Computed values

tetragonal Cu2TaScCa in I-4m2 was studied in PET-MAD-S 1.6 (machine-learned potential) (remark: doubtful: it relaxed to a cell whose proportions differ from the given one's by over 8%), where its VRH shear modulus G equals 27.98 GPa, its modulus of elasticity (Hill average) equals 74.97 GPa, its single-crystal elastic constant C11 equals 104.1 GPa, its single-crystal elastic constant C12 equals 60.81 GPa, its single-crystal elastic constant C13 equals 61.65 GPa and its single-crystal elastic constant C33 equals 130.0 GPa.